First-principles data

* Co substituting for Ni at the Σ7 (321)[-111] symmetric tilt grain boundary in CsCl-type NiAl, 3.26 solute atoms per nm²: r2SCAN meta-GGA shortest cobalt-aluminum distance 2.39 Å, shortest cobalt-nickel distance 2.79 Å, QTAIM (Bader) atomic charge of the Co solute -2.09 e, change in grain boundary normal expansion with respect to the clean boundary 0.01 Å